| Crystal | System | Functional | Remark | Bader charge of the reacting N atom at the transition state [e] | Bader charge of the reacting H atom at the transition state [e] | Bader charge of the reacting Mo atom at the transition state [e] | Bader charge of the reacting Cl atom at the transition state [e] |
|---|---|---|---|---|---|---|---|
| amorphous Si3N4 with 4.3 NH2 and 4.3 NH per nm² | reaction N-H* + MoCl5 → N-MoCl4* + HCl at a full inhibitor layer of phenol (bound by phenol → C6H5O* + H*; 1.7 per nm²), less one molecule per cell,, 1.16 nm² cell | r2SCAN+rVV10 | one patch of a glass that a learned potential made; the slab has a lower form | -1.52 | 0.47 | 2.11 | -0.68 |